We ran PBEsol on Si substituting for P in Al$_{2}$NP [P3m1, trigonal] (1 in every 9 substituted) and found that its calculated HOMO-LUMO gap is 0.000 eV.
When a sheet of MoSSe [P63mc] (3 layers) is calculated with r²SCAN+rVV10 (remark: doubtful), the ionization potential is 4.1 eV.
We ran PBE on the (11-20) surface of Be2YNbSi2 [P-3m1] (5.6 Å film) and found that its surface energy σ is 1.8 J m-2.
We ran WC on TiWTa$_{2}$Ge$_{4}$Si$_{4}$ [C222, orthorhombic] (remark: doubtful: it includes the strain energy of another functional's geometry) and found that its E$_{form}$ is -0.3 eV/atom.
When the (010) ordered Sc$_{0.5}$Al$_{0.5}$N surface [Pmmn, orthorhombic] (4.4 Å thin film) is calculated with HSE06, the ionization potential is 4.5 eV.
We ran r2SCAN on SnGe$_{11}$ [P3m1, trigonal] and found that its calculated HOMO-LUMO gap is 0.110 eV.
When NbSnSe4 [P2/m] is calculated with LAK, the density of states within about 0.4 eV of the Fermi energy is 0.352 states/eV per atom.
We ran PBE on the (001) bronze-phase TiO$_{2}$ surface (19.0 Å thin film) and found that its average nearest-neighbor distance is 1.863 Å, its film thickness t from the outermost nuclear positions is 17.34 Å and its minimum interatomic distance is 1.771 Å.
When a (10-10)-oriented film of PtPb (~11 Å thick, outermost Pb replaced by Sn) is calculated with PBE, the average nearest-neighbor distance is 2.796 Å, the thickness between the outermost atoms is 9.358 Å and the distance from a substituted site to the nearest host atom in the film is 2.759 Å.
We ran PET-OMat-S (machine-learned potential) on WMo$_{2}$Si$_{6}$ [C222, orthorhombic] and found that its Hill shear modulus is 131.8 GPa, its Young's modulus E in the Hill approximation is 325.1 GPa, its Poisson's ratio ν$_{H}$ in the Hill approximation is 0.233, its polycrystalline longitudinal sound velocity is 7.150 km s⁻¹, its aggregate shear-wave velocity V$_{S}$ is 4.219 km s⁻¹ and its Debye temperature Θ$_{D}$ from the average sound velocity is 583.7 K.
When a neutral vacant Si site in Ge$_{2}$Si [C2/m, monoclinic] (36-atom supercell under +0.5% (001) biaxial strain ({311} of the parent cubic lattice)) is calculated with PBEsol (remark: doubtful), the total spin magnetic moment of the cell is 0.250 μB and the highest spin magnetic moment among all atomic sites is 0.035 μB.
When Cs3LaLu2S6 [C2/m] is calculated with PBEsol (remark: doubtful), the m$_{e}$* is 0.48 mₑ.